{"formula": "aqueous conversion of [VO2(C3H2O4)(H2O)]⁻ (distorted trigonal bipyramidal, singlet, ligand bound by 2 carboxyl O) to [VO2(C3H2O4)(H2O)2]⁻ (octahedral, singlet, ligand bound by 2 carboxyl O)", "case": "balanced by liquid water; ligand, in any protonation state: malonate", "xc": "ωB97M-V/SMD//B3LYP-D4 with no outer waters", "remark": "not checked against measurements", "standard Gibbs energy change at 25 °C [kJ/mol]": 17.2}
{"formula": "SiHI* → SiH* + I* step on the Si-terminated PtSi(011) slab (axes b < a < c)", "xc": "rev-vdW-DF2", "remark": "this method missed its lab check", "activation barrier from the adsorbed reactant [eV]": 0.18}
{"formula": "H-terminated Si₀.₅Ge₀.₅(100)-(2×1) (one H per dimer atom)", "case": "Xe atom (no bond to the surface) of reacted XeF2 (split into Xe (with no bond to the surface), F (on Si) and F (on Ge)), adsorbed at a surface density of 0.82 × 10¹⁴ per cm²", "xc": "r2SCAN ΔSCF on r2SCAN+rVV10 geometries", "remark": "its lab check passed, but had no case like this; one random arrangement of the alloy; other products may be lower", "core-level Xe 3d5/2 binding energy (from the vacuum level of the adsorbate-free surface, calibrated to one measured line) [eV]": 675.06}
{"formula": "Ir", "sg": "Fm-3m", "case": "in tension along [221], other stresses relaxed", "xc": "r2SCAN", "remark": "past the first instability in r2SCAN", "volume change (at 7.5% tensile strain) [%]": 4.2, "volume change (at 8.8% tensile strain) [%]": 4.8, "volume change (at 10% tensile strain) [%]": 5.2, "volume change (at 11.2% tensile strain) [%]": 5.6, "volume change (at 12.5% tensile strain) [%]": 5.7}
{"formula": "rearranged configuration of F- and NH-bearing amorphous Si₃N₄", "case": "one impact of a neutral 25 eV Ar atom, incident along the normal, aimed at a point 0.1 Å from the highest Si atom, on a line that passes 0.69 Å from F 0.6 Å above the top and 0.10 Å from Si 0.8 Å below the top, slab at 0 K", "xc": "r2SCAN+rVV10 on r2SCAN geometries", "remark": "not checked against measurements; one trajectory, not a mean; a learned potential made the glass", "lasting energy change (of the relaxed slab and whatever left it, at rest, over the untouched slab and the free projectile) [eV]": 3.60}
{"formula": "elementary step RhH(PF₃)₂* + H* → Rh(PF₃)₂* + H₂* on Al/Rh-terminated RhAl(110)", "xc": "optB88-vdW//rev-vdW-DF2", "remark": "the same calculation in rev-vdW-DF2 missed its lab check; a much lower path may exist; only an estimate, as no saddle converged", "activation barrier from the separately adsorbed reactants [eV]": 1.62}
{"formula": "gas-phase ion-pair formation e⁻ + tBuBr → tBu⁺ + Br⁻ + e⁻", "case": "parent molecule: tert-butyl bromide", "xc": "B2GP-PLYP-D3(BJ)//ωB97X-D3(BJ)", "remark": "not checked against measurements", "thermochemical threshold energy at 0 K [eV]": 6.37}
{"formula": "bare Ru(0001) following bromine adsorption, 4.0 × 10¹⁴ cm⁻² Br added", "case": "lateral cell area of 0.76 nm²", "xc": "RPBE//r2SCAN+rVV10", "remark": "r2SCAN+rVV10 missed its lab check on level shifts", "work function [eV]": 4.42, "change in work function from the unmodified surface [eV]": -0.37}